HSE gives trigonal Ti-Ta-Mo compound Ti2TaMo3 (No. 156) a near-Fermi-level density of states (DOS, window half-width ≈ 0.4 eV) of 0.757 states/eV per atom.
HSE predicts that a Pb-for-Ga substitution (Pb(Ga)) in monoclinic zirconium gallium germanide (Zr4GaGe7) (No. 5) (1 in 4) has a substitution energy E_sub of 1.2 eV.
HSE12s+SOC gives a (010)-oriented surface of monoclinic Cu2 Hg1 S3 Se1 Si1 (No. 8) (3.9 Å film) a calculated Eg of 2.3 eV.
MACE-MPA-0 (machine-learned potential) predicts that a (100)-oriented surface of tetragonal potassium nickel chloride (K2NiCl4) (No. 139) (11.8 Å film) has an E_surf of 0.2 J m⁻².
HSE gives a neutral Cu antisite on the Cr site (Cu(Cr)) in tetragonal copper chromium selenide (Cu2CrSe4) (No. 121) (35-atom cell) a calculated largest energy gap near the Fermi level of 0.500 eV and a calculated E_gap (HOMO-LUMO) of 0.000 eV.
vdW-DF2 predicts that cubic Pt-Sn-Pb compound Pt12Sn3Pb (No. 229) has an enthalpy of formation of -0.2 eV atom⁻¹.
LDA gives monoclinic Co-Cu compound CoCu5 (No. 6) a calculated Eg of 0.0 eV.
r²SCAN-L gives Sr2Au3Al6 (P31m) a near-Fermi-level density of states (DOS, window half-width ≈ 0.4 eV) of 0.415 states/eV per atom.
HSE predicts that a (101)-oriented surface of tetragonal As1 In2 Sb1 (No. 129) (8.5 Å film) (remark: doubtful: it includes the strain energy of another functional's geometry) has an E_surf of 0.3 J m⁻².
GGA-PBEsol predicts that a neutral missing vanadium atom (Va(V)) (site 2 of 2) in tetragonal tantalum niobium vanadium carbide (Ta3NbV2C6) (No. 99) (48-atom cell, from the pure elements) has a ΔEf of 4.5 eV.
r²SCAN gives neutral interstitial F (F(i)) in monoclinic Cl4 F2 Os1 Rb2 (No. 12) (36-atom cell) a greatest distance moved by any host atom of 1.422 angstrom.
HSE predicts that a (101)-oriented surface of tetragonal beryllium copper iodide (BeCu2I4) (No. 121) (21.0 Å film) has an E_surf of 0.1 J m⁻².
OFR2 predicts that monoclinic C1 N5 Nb4 Ta2 (No. 12) has a near-Fermi-level density of states (DOS, window half-width ≈ 0.4 eV) of 0.289 states/eV per atom.
GGA-PBEsol gives tetragonal zirconium tantalum niobium nitride (Zr2Ta3NbN2) (No. 99) a near-Fermi-level density of states (DOS, window half-width ≈ 0.4 eV) of 0.648 states/eV per atom and an enthalpy of mixing ΔH_mix from the P4/nmm end members ZrNb2N and ZrTa2N of -1.592 meV/atom.
GGA-PBEsol gives the (110) surface of W3MoCr2 (P4/mmm) (8.6 Å film) an E_surf of 3.4 J m⁻².
HSE predicts that a Sn-for-Ge substitution (Sn(Ge)) in triclinic Al1 As1 Ge1 Sr2 (No. 2) (1 in 6) has a substitution energy E_sub of -0.2 eV.